Simulation summary

| Crystal | Case | Functional | Remark | Segregation energy referenced to the identical defect in bulk WSi2 (negative values favor segregation) [eV] |
|---|---|---|---|---|
| diffusion of the W self-interstitial along the (112)[1-10] symmetric tilt grain boundary in C11b WSi2 | - | DFT (PBEsol) | not checked against measurements | -6.65 |
| diffusion of the Si self-interstitial along the coincidence interface of tetragonal WSi2(110) with Ta-terminated WC-type TaN(0001) | matched at 4:9 surface cells, rotated by 0.2°, TaN strained by 3.1% and 2.3% | RPBE | the same calculation in r2SCAN missed its lab check; an idealized interface | -3.12 |
| diffusion of the Si self-interstitial along the coincidence interface of tetragonal WSi2(110) with N-terminated TiN(111) | matched at 4:9 surface cells, rotated by 0.2°, TiN strained by 1.2% and 0.4% | RPBE | the same calculation in r2SCAN missed its lab check; an idealized interface | -5.97 |